Calculated properties

We ran rigid-ion Morse (force field) on BST50 (BaSrTi2O6) in No. 107 (-2.4% (001) biaxial strain) (remark: doubtful) and found that its strain energy Es is 11.13 meV atom⁻¹ and its ⟨σ∥⟩ (tension positive) is -6.212 GPa.
When InAl2As3 in P3m1 (-3% biaxial strain in the (0001) plane, other dimensions held) is calculated with GGA-PBEsol, the strain energy Es is 24.47 meV atom⁻¹ and the ⟨σ∥⟩ (tension positive) is -5.547 GPa.
We ran MACE-MPA-0 (machine-learned potential) on ordered CrSe0.5Te0.5 in No. 31 (under uniaxial strain of +1.6% in the [100] direction) (remark: doubtful) and found that its strain energy Es is 0.942 meV atom⁻¹ and its applied uniaxial stress (σ > 0 for tension) is 0.897 GPa.
We ran MACE-MPA-0 (machine-learned potential) on ordered Sn0.5Ge0.5 in No. 166 (+3% biaxial (0001) strain at constant perpendicular cell length) and found that its strain energy Es is 13.79 meV atom⁻¹ and its ⟨σ∥⟩ (tension positive) is 2.268 GPa.
When tantalum pentoxide (Ta2O5) in No. 65 (-3% (001) biaxial strain) is calculated with PET-OMAD-S (machine-learned potential), the strain energy Es is 49.28 meV atom⁻¹ and the ⟨σ∥⟩ (tension positive) is -20.86 GPa.
When Pd3NiGe2Si2 in Pm (+2% biaxial strain in the (001) plane, other dimensions held) is calculated with MACE-MPA-0 (machine-learned potential), the strain energy Es is 9.636 meV atom⁻¹ and the ⟨σ∥⟩ (tension positive) is 4.906 GPa.
When WMoO5 in Amm2 (+3.6% biaxial strain in the (001) plane) is calculated with SevenNet-0 (machine-learned potential), the strain energy Es is 39.21 meV atom⁻¹ and the ⟨σ∥⟩ (tension positive) is 11.69 GPa.
When NASICON-type RbSn2P3O12 (+1.6% [0001] uniaxial strain, lateral dimensions fixed) is calculated with GGA-PBEsol, the strain energy Es is 1.295 meV atom⁻¹ and the applied uniaxial stress (σ > 0 for tension) is 2.409 GPa.